ScSnO2 [R-3m], on the lattice of InSnO2 / GGA-PBEsol / ρλ along the c-axis: 368.9 10⁻¹⁶ Ω m²